Calculated properties

| Crystal | Space group | System | Theory | Remark | Result | experimental value |
|---|---|---|---|---|---|---|
| wurtzite MgTe | P63mc | Al substituting for Mg, 1 in 18 | MACE-MPA-0 (machine-learned potential) | - | substitution energy 1.65 eV | - |
| chalcopyrite-type GeP₂Zn | - | - | r²SCAN | - | highest zone-centre vibration of the computed cell 396.8 cm⁻¹ | - |
| ClF₄Ge₄N | Cm, no. 8 | 2D sheet, 1-layer | LDA | - | mean electron effective mass 2.19 electron masses | - |
| Mo₂SSe₃ | P3m1, no. 156 | nitrogen on the sulfur site, substituted fraction x = 1/4 | PET-OMAD-S (machine-learned potential) | doubtful: it includes the strain energy of another functional's geometry | substitution energy 1.61 eV | - |
| willemite-II Si3N4 | I-43d | O substituting for N, 1 in 16 | LDA | doubtful: it includes the strain energy of another functional's geometry | substitution energy 1.01 eV | - |
| GeO₄Si(110) surface | C222₁, no. 20 | 15.0 Å thin film | LDA | doubtful: it includes the strain energy of another functional's geometry | surface energy 1.02 J/m² | - |
| D023 HfAl3 | I4/mmm | - | PBEsol | - | lattice constant a 3.973 Å; lattice constant c 17.07 Å | a = 3.89 Å (TiAl3 type (DO22), high-temperature form) |
| calcite (CCaO₃) | - | neutral interstitial lithium, 40-atom host supercell, chemical potentials taken from the elemental phases | WC | doubtful: it includes the strain energy of another functional's geometry | formation energy 0.78 eV | - |
| high-temperature clinoenstatite (MgO₃Si) | C2/c, no. 15 | (001) face, 5.0 Å thin film | PBEsol+D3(BJ) | - | computed band gap 3.14 eV | bulk MgO3Si (enstatite, Pbca): band gap = 8.8 eV (300 K, normal-incidence specular reflectance) |
| CaTe₂ | Pa-3, no. 205 | - | PBE | - | hole mass (harmonic mean over directions) 0.920 m_e | - |
| GeNi₈Si₃ | Pm, no. 6 | - | PET-OMat-S (machine-learned potential) | - | volume 11.2 Å³ per atom | - |
| Ni₅Pd | P2/m, no. 10 | - | vdW-DF-cx | - | density of states within about 0.2 eV of the Fermi level 1.653 states/eV per atom; spin polarisation near the Fermi level -79.16 %; largest spin moment on one atom 0.685 μB | - |